Simulation summary

crystal  symmetry  system  theory  remark  energy per atom referenced to the R3-ordered phase with 25% unlike pairs [meV per atom]
InGaAl2O6  R3  R3 ordered phase, 88% dissimilar pairs  BLYP+D3  doubtful: it includes the strain energy of another functional's geometry  12.43